compound, symmetry, system, method, remark, result
antipolar orthorhombic (Pbca) Hf0.5Zr0.5O2 with Si on 6.25% of the cation sites, -, "stress-free, one quasi-random Hf15Zr15Si2O64 cell", DFT-LDA, not checked against measurements, ΔE relative to the polar Pca2_1 phase 7.0 meV per formula unit
S replacing Al at the (112)[1-10] STGB in θ-CuAl2, -, "most open Al substitutional site, solute coverage 1/0.83 nm⁻²", r²SCAN, not checked against measurements; the solute relaxes over 1 Å off that site, "segregation energy E_seg (zero: solute substituting in bulk CuAl2, negative: bound) -0.17 eV"
gas-phase dissociative ionization e⁻ + Mo(C2Me2)(CO)4 → Mo(C2Me2)(CO)3 + CO⁺ + 2 e⁻, -, C2Me2: 2-butyne, ωB97M-V//ωB97X-D3(BJ), not checked against measurements, 0 K thermochemical threshold energy 15.81 eV
SiMe3(OMe) adsorbed on α-quartz SiO2(0001) with 9.7 geminal silanols per nm², -, "molecular adsorption, coverage 0.70 nm⁻²", r2SCAN+rVV10, -, energy cost of deforming the surface to its adsorbed geometry 0.24 eV; E_def(adsorbate) 0.03 eV; interaction energy of the deformed adsorbate and surface -0.94 eV; dispersion component of the adsorption energy from the nonlocal correlation functional -0.31 eV
melt-quenched amorphous InGaZnO4 (quench rate 3 K/ps), -, "O atom (bonded to 2 Ga and 1 Zn; 3.72 Å from the defect) at an O vacancy holding one H (charge -1; as H on metal; the missing O was bonded to 1 In, 1 Ga and 1 Zn; nearest metals In at 1.7 Å, Ga at 1.8 Å, Zn at 2.1 Å, Zn at 2.8 Å and Ga at 3.1 Å)", r²SCAN, "not checked against measurements; a learned potential made the glass; metals trap two of the electrons, and in HSE06 such forms are almost never as stable as charge +1; without the cell's charged background, about 0.2 eV higher per unit of positive charge; with the core hole its sign may differ", O 1s BE shift (initial state only) vs. mean O BE of the defect-free film -0.03 eV; initial-state O 1s core-level binding energy shift relative to the same atom in the defect-free structure 0.11 eV
a-Ta2O5 with a surface OH coverage of 4.7 per nm², -, "reaction [C2H3O2]* + MoCl5 → Cl* + [C2H3O2]MoCl4* at a full inhibitor layer of acetic acid (bound by AcOH + OH* → C2H3O2* + H2O; 3.9 per nm²), less one molecule per cell,, 1.27 nm² slab cell, gas phase at 10 Pa", transition-state theory on r2SCAN+rVV10, not checked against measurements; a higher saddle may lie on the way; an unconfirmed saddle; one patch of a glass that a learned potential made; other bonds change too; the slab has a lower form; with estimated vibrations, "log10 of the attempt frequency for reaction from the adsorbed state in s⁻¹ at 400 °C 13.2; log10 k_fwd (k_fwd in s⁻¹, adsorbed reactant) at 400 °C 8.3"
hydroxylated m-ZrO2(-111) at a bridging OH coverage of 4.5 nm⁻², -, "O atom (bonded to C, and to Zr of the surface) of intact adsorbed acetic acid, adsorbate coverage of 0.75 per nm²", HSE06 ΔSCF on r2SCAN+rVV10 geometries, "not checked against measurements; at best metastable, as a reacted form is lower; a bond of the surface opens", chemical shift ΔEb of the oxygen 1s binding energy relative to oxygen bonded to carbon in AcOH vapour -1.37 eV
polar dissociation of an isolated Co(CO)2(NO)(PH3) molecule to Co(CO)2(NO)⁻ and PH3⁺ by electron impact, -, -, ωB97M-V//ωB97X-D3(BJ), not checked against measurements; spin-contaminated, 0 K thermochemical threshold energy 9.35 eV
dissociation of adsorbed H2O into adsorbed OH and H on CO-precovered Rh(111) (9.9 CO per nm²), -, surface cell area 1.01 nm², optB88-vdW//rev-vdW-DF2, the same calculation in rev-vdW-DF2 missed its lab check on clean surfaces' barriers, "activation energy (Ea) relative to the adsorbed reactant state 1.52 eV; reverse reaction barrier with respect to separately adsorbed products 0.78 eV; ETS − E(gas-phase reactant) 0.72 eV; change in transition-state energy from the clean surface, with both energies relative to the gas 0.28 eV"
B2 ruthenium monoaluminide, -, crystal structure from r2SCAN, LAK, -, ρ₀λ product (constant mean free path approximation) 5.59 ×10⁻¹⁶ Ω m²
pair of neutral Mg and Se atoms in vacuum, -, "lowest-energy state found, with respect to the isolated atoms", scalar-relativistic Hartree-Fock, not checked against measurements, interaction energy ΔE_int at 1.1 Å 47.65 eV; interaction energy ΔE_int at 1.2 Å 33.19 eV; interaction energy ΔE_int at 1.3 Å 23.22 eV; interaction energy ΔE_int at 1.4 Å 16.03 eV; interaction energy ΔE_int at 1.5 Å 10.76 eV; interaction energy ΔE_int at 1.6 Å 6.933 eV
Heusler ScPd2In, -, crystal structure from r2SCAN, r2SCAN + SOC + Boltzmann transport with a constant mean free path, the same calculation in r2SCAN missed its lab check; the lattice has imaginary phonons at 295 K in one or more functionals, effective carrier density derived from the magnitude of the averaged Hall coefficient at 295 K 6.35 ×10²² cm⁻³; Hall mobility per nm of mean free path at 295 K 0.983 cm²/Vs
gaseous SnMe4, -, name: tetramethyltin, ωB97X-D3(BJ), -, Hirshfeld charge q(Sn) 0.52 e; Hirshfeld charge on each CH3 ligand -0.13 e
TiO2 anatase, -, "(001)-oriented film under -3% biaxial strain, space group I41/amd", r2SCAN+rVV10, not checked against measurements, O weight at the valence band maximum (VBM) 0.98; relative contribution of Ti orbitals to the CB edge 0.98
CsCl-type NiAl(110) on both sides of 15 atomic planes of Ta-terminated rock-salt TaN(111), -, "stack listed bottom to top, 8:11:8 surface unit cells, maximum strain 2.4%, twist between close-packed rows of successive crystals 8° then 8°", LAK + Landauer transport, the same calculation in r2SCAN missed its lab check on sharp joins of pure metals; an idealized interface; a layer is distorted or partly rebuilt; a lower structure may exist, RA 3.44 fΩ m²; mean electron reflection probability 78.0 %; area-normalized Landauer conductance 0.2266 ×10¹⁵ S/m²
vacuum-separated HfO2 (001) slab containing 6 cation layers and constructed from the monoclinic structure (space group P21/c), -, 1 H2O adsorbed on each surface per 26 Å² cell, HSE06 on r2SCAN+rVV10 geometries, not checked against measurements; sensitive to the arrangement of H, "absolute difference in E_vac between the top and bottom surfaces 0.00 eV; Δ(E_vac − E_VBM) relative to the bare film (bulk VBM, mean of the two faces) -0.66 eV"
bare (0001)-oriented β-Si3N4 surface, -, "band of the C-H stretch of CH3 bonded to N (the highest in wavenumber of 3 such; one mode per cell) at the reacting site after the step Hf(NEtMe)4 → Hf(NEtMe)3* + NEtMe*, cell area 1.5 nm²", GGA-PBEsol, "not checked against measurements; the product may have lower forms; rough, from few k-points", "infrared intensity per cell, sum of the two in-plane polarizations 73 km/mol"
thermal ALD sequence Ru(C6H6)(tmm)–purge–HCOOH–purge for Ru growth on Ru(0001), -, "doses: 10 Pa for 2 s then 100 Pa for 10 s, with 5 s purges, tmm: trimethylenemethane", a mean-field microkinetic model on rev-vdW-DF2 (worse than guessing on published processes), "this model missed its lab check; the model has no sink for the precursor's carbon, so any that stays limits growth; self-limited growth", net growth per cycle (GPC) of Ru at 400 °C 2.1 atoms/nm²
Cl at the coincidence interface of Mo(110) with Ti-terminated TiN(111), -, "one solute atom per 0.98 nm², matched at 14:13 surface cells, rotated by 0.8°, TiN strained by 0.2% and -2.7%", r²SCAN, "not checked against measurements; an idealized interface, with no sites tried inside the TiN", free-surface segregation energy of a solute from a substitutional site in bulk Mo to the TiN fracture surface (negative if bound) -7.07 eV
the reaction CHOH* → COH* + H* on Si-terminated Mo3Si(110), -, -, rev-vdW-DF2, this method missed its lab check, activation energy (Ea) relative to the adsorbed reactant state 0.78 eV
CaNi4Sn2, I4/mcm, crystal structure from r2SCAN, PBEsol + Boltzmann transport with a constant mean free path, the same calculation in r2SCAN missed its lab check; so anisotropic that a polycrystal's value can lie far from the mean, effective carrier density derived from the magnitude of the averaged Hall coefficient at 295 K 2.55 ×10²² cm⁻³; Hall mobility per nm of mean free path at 295 K 1.56 cm²/Vs
one Au atom on free-standing monolayer 1H-MoSe2 with one Mo vacancy, -, -, RPBE on r2SCAN+rVV10 geometries, the same calculation in r2SCAN+rVV10 missed its lab check, "depth of the deepest binding site below the free-atom energy (positive if bound) 2.59 eV; energy at the top of the pass-through barrier, relative to the atom far from the sheet -2.58 eV; ΔE at the most stable site, relative to an adatom on the defect-free sheet -2.26 eV; relative energy of the pass-through transition state (zero: adatom on pristine sheet) -2.25 eV"
"monoclinic ZrO2 (P21/c) alloyed with La and Nb at 6.25% and 6.25% of the metal sites, respectively", -, "lattice-matched to the polar phase's (001) plane under +2% biaxial strain, own minimum-energy orientation, cation disorder from a single Zr28La2Nb2O64 SQS", r2SCAN+rVV10, -, volume per cation site 35.90 Å^3; mean of the two in-plane normal stresses (positive in tension) 0.2 GPa
bixbyite diindium trioxide, -, "indium monovacancy, charge -2, spin 1/2, on the In site with 6 O at a mean 2.19 Å, about C1 symmetry, nucleus: In with 6 O at 2.09 to 2.28 Å, 4.91 Å from the atom with the most spin", DD-PBE0 on HSE06 geometries, this charge is never the stable one; the isotropic part lacks core polarization, isotropic part of the ¹¹⁵In hyperfine interaction -20.4 MHz; ¹¹⁵In dipolar hyperfine coupling T (A∥ = A_iso + 2T) 0.62 MHz
interstitial H near the interface of amorphous Hf0.5Zr0.5O2 on amorphous SiO2, -, "1.3 Å into the amorphous SiO2 from interface 1, bonded to 1 O at charge +1, bonded to 1 Si at charge -1", HISS, one site in one model; shallow levels aren't counted; its depth differs with its charge, "q(EF = E_VBM), a-Hf0.5Zr0.5O2 1 e; equilibrium charge state at EF = EC in a-Hf0.5Zr0.5O2 -1 e"
the aqueous equilibrium [MoO2(OH)2(H2O)] + C3H6O3 ⇌ [MoO2(C3H5O3)(OH)(H2O)] + H2O, -, "ligand, in any protonation state: L-lactate", r2SCAN-D4/SMD//B3LYP-D4 with no outer waters, "not checked against measurements, and ωB97M-V/SMD's mean absolute error on binding constants is 8.1 log units", log_10 K (25 °C) 1.9
the reaction Ir(CH2CHCH2)* + H* → Ir* + CH3CHCH2* on Ir(211), -, -, harmonic transition-state theory on r2SCAN+rVV10//rev-vdW-DF2, "the same calculation in rev-vdW-DF2 missed its lab check on barriers; only an estimate, as no saddle converged", "log₁₀(k1/s⁻¹), forward step, per site with θ = 1 for each adsorbed reactant, T = 200 °C 1.5; log₁₀(k1/s⁻¹), forward step, per site with θ = 1 for each adsorbed reactant, T = 300 °C 3.5; log₁₀(k1/s⁻¹), forward step, per site with θ = 1 for each adsorbed reactant, T = 400 °C 4.9; lg(k_rev/s⁻¹) at 300 °C, site-normalised, unit coverages 10.3"
Ta3/Cu(111), -, "most stable cluster geometry obtained, surface reaction not included", r2SCAN+rVV10, this method missed its lab check; rests on an intact structure that is metastable against reacting with the surface, energy per atom to break the cluster up completely into isolated adatoms on the surface 1.83 eV; dissociation energy for loss of one atom as an isolated adatom 3.18 eV; energy per atom relative to the bulk metal 2.39 eV; mean adsorption energy per atom relative to free atoms (positive = exothermic) 5.91 eV
pair of neutral Cs and Lu atoms in vacuum, -, "lowest-lying state found, rV(r)/(Z_1Z_2) in atomic units", scalar-relativistic r2SCAN, not checked against measurements, screening function at an interatomic distance of 0.9 Å 0.00746; screening function at an interatomic distance of 1 Å 0.00536; screening function at an interatomic distance of 1.1 Å 0.00390; screening function at an interatomic distance of 1.2 Å 0.00288; screening function at an interatomic distance of 1.3 Å 0.00215; screening function at an interatomic distance of 1.4 Å 0.00160
[Cu(C6H12NO4)(H2O)]⁰(aq), -, "roughly tetrahedral, singlet, ligand bound by 1 alcohol OH, 1 amine N and 1 carboxyl O, protonated at alcohol O and coordinated alcohol O; ligand, in any protonation state: bicinate", B3LYP-D4/C-PCM with no outer waters, -, maximum harmonic frequency ω_max 3798 cm-1
Heusler AgAuZn2, -, -, HSE, not checked against measurements, ρ₀λ product (constant mean free path approximation) 8.49 ×10⁻¹⁶ Ω m²
diamond cubic Si, Fd-3m, "Fe on Si's site, in its lowest form at each charge", r²SCAN, the spin is unsure, "lowest eigenvalue of the elastic dipole tensor in charge state 0 (positive for lattice expansion) -4.0 eV; intermediate principal elastic dipole component, charge 0 (sign convention: positive = expansive) 2.6 eV; largest principal value of the elastic dipole tensor in charge state 0 (positive for lattice expansion) 2.6 eV"